Calculated properties

With r2SCAN+rVV10, we obtain for TaW2CN2(010) [Amm2, orthorhombic] (d_slab = 17.6 Å) an E_vac − E_F of 4.8 eV.
Calculations on ThReB4(010) [Cmmm, orthorhombic] (d_slab = 4.8 Å) with r2SCAN yield an E_vac − E_F of 3.3 eV.
With PBE, we obtain for a tin dopant on a bismuth site in a sheet of BiSbSTe2 (sublattice concentration 1/4) an E_vac − E_F of 4.9 eV.
With PBE, we obtain for the (010) face of titanium monosilicide (TiSi) [Cmmm, orthorhombic] (d_slab = 10.3 Å) an E_vac − E_F of 3.6 eV.
With r2SCAN, we obtain for the (100) surface of TiNiGe [Pnma] (9.2 Å film) an E_vac − E_F of 2.8 eV.
Calculations on a (110) thin film of elemental tantalum (Ta) (t ≈ 14 Å, outermost Ta atoms replaced with W) with LDA yield an E_vac − E_F of 5.0 eV.
With r2SCAN, we obtain for a (0001) thin film of titanium (Ti) (t ≈ 12 Å, outermost Ti atoms replaced with Ta) an E_vac − E_F of 5.0 eV.
Calculations on Zr2Au(100) [I4/mmm, tetragonal] (d_slab = 9.9 Å) with rev-vdW-DF2 yield an E_vac − E_F of 3.7 eV.
Measurements on TaC (Fm-3m) find a work function of 3.93 eV (298 K). Calculations on the (110) surface of TaC [F-43m] (10.2 Å film) with PBEsol yield an E_vac − E_F of 4.1 eV.
Calculations on rock salt cadmium monoxide(110) (d_slab = 10.0 Å) with WC yield an E_vac − E_F of 5.0 eV.
Calculations on As substituting for Te (site 4 of 4) in a sheet of WMoTe4 (4.17% As) with PBEsol yield an E_vac − E_F of 4.4 eV.
Calculations on the (100) surface of Ti2Mo2CN [Imm2] (6.3 Å film) with r2SCAN yield an E_vac − E_F of 3.8 eV.
With rVV10, we obtain for a sheet of TiS2 [P-3m1] (1 layer) (remark: doubtful) an E_vac − E_F of 5.8 eV.
Calculations on a sheet of MoReS3Se [Pm] (2 layers) with rev-vdW-DF2 (remark: doubtful) yield an E_vac − E_F of 4.4 eV.
Calculations on a (001) thin film of indium metal (In) (t ≈ 13 Å, outermost In atoms replaced with Al) with PBEsol yield an E_vac − E_F of 4.0 eV.
Calculations on B20 manganese monogermanide(001) (d_slab = 9.4 Å) with PBEsol yield an E_vac − E_F of 4.4 eV.
With vdW-DF, we obtain for a nanosheet of TNSe (Ta2NiSe5) [Cmcm, orthorhombic] (1 ML) an E_vac − E_F of 5.0 eV.
With AM05, we obtain for a nanosheet of HfTiTe2Se2 an E_vac − E_F of 5.0 eV.
With AM05, we obtain for the (10-10) surface of L11 NiCu [R-3m] (5.0 Å film) an E_vac − E_F of 4.6 eV.
With PBE, we obtain for PtNiSi2(010) [Pmc21, orthorhombic] (d_slab = 11.5 Å) an E_vac − E_F of 4.7 eV.
With rev-vdW-DF2, we obtain for Nb2N3(10-10) [P-3m1, trigonal] (d_slab = 10.4 Å) an E_vac − E_F of 3.7 eV.
In experiments on NiSi (Pnma), the work function is 4.7 eV. Calculations on the (001) surface of NiSi [Pmmn] (18.7 Å film) with LDA yield an E_vac − E_F of 4.8 eV.
Calculations on rock salt indium(II) telluride(001) (d_slab = 12.6 Å) with PBE yield an E_vac − E_F of 4.5 eV.
Calculations on a nanosheet of HfSeTe [P3m1, trigonal] (3L) with vdW-DF2 (remark: doubtful) yield an E_vac − E_F of 5.0 eV.
With PBEsol, we obtain for Ir4ZnAlB4(110) [C2/m, monoclinic] (d_slab = 11.3 Å) an E_vac − E_F of 5.0 eV.
Calculations on B2 TiZn(110) [Pm-3m, cubic] (d_slab = 8.8 Å) with PBEsol yield an E_vac − E_F of 4.6 eV.
In the lab, Ti2O3 (R-3c) shows a work function of 3.9 eV (single crystal, (10-12) face, UHV cleaved). Calculations on the (0001) surface of corundum-type Ti2O3 [R-3c] (4.6 Å film) with PBEsol yield an E_vac − E_F of 3.3 eV.
With PBEsol, we obtain for NbSeBr(001) [F-43m, cubic] (d_slab = 5.2 Å) an E_vac − E_F of 4.6 eV.
Calculations on ThCoGa4(110) [Cmcm, orthorhombic] (d_slab = 8.0 Å) with PBEsol yield an E_vac − E_F of 3.8 eV.
With PBE, we obtain for HfNiGe2(100) [Pmn21, orthorhombic] (d_slab = 5.8 Å) an E_vac − E_F of 4.3 eV.
Calculations on a nanosheet of HfSnSe2Te2 [Pm, monoclinic] (2L) with LDA (remark: doubtful) yield an E_vac − E_F of 5.4 eV.
Calculations on orthorhombic molybdenum digermanide(100) (d_slab = 12.6 Å) with PBEsol yield an E_vac − E_F of 4.9 eV.